Formula & Space group & Theory & Remark & Magnetization M [μB per atom] \\
\hline
monoclinic CsTa(PO₄)₂ & C2/m, #12 & r2SCAN & - & 0.00 \\
monoclinic Na₅Zr₂F₁₃ & C2/m, #12 & r2SCAN & - & 0.00 \\
cubic PtSbAs & P2₁3, #198 & HSE06+D3 & - & 0.00 \\
hexagonal Zr₆IrBi₂ & P6̄2m, #189 & r2SCAN & - & 0.00 \\
orthorhombic RbHgScSe₃ & Cmcm, #63 & r2SCAN+rVV10 & - & 0.00 \\
MgBe2Cl6 & C222 & r2SCAN+rVV10 & - & 0.00 \\
tetragonal SrCd₂In & I4/mcm, #140 & r2SCAN & - & 0.00 \\
tetragonal Rb₄HfS₄ & I4̄2m, #121 & r2SCAN+rVV10 & - & 0.00 \\
monoclinic SrTiGeO₅ & Cc, #9 & r2SCAN & - & 0.00 \\
rhombohedral CuPSe₃ & R3̄, #148 & r2SCAN & the magnetic order is undecided & 0.00 \\
triclinic Sb₂(AsO₄)(PO₄) & P1̄, #2 & r2SCAN & - & 0.00 \\
tetragonal barium peroxide & - & HSE06 & - & 0.00 \\